berndtite (tin disulfide) (P3̄m1), P = 4.5 GPa by r2SCAN+D3(BJ) → relative volume change -9.868 %
LiO (P42/mnm), at 3 GPa by r²SCAN → relative volume change -5.524 %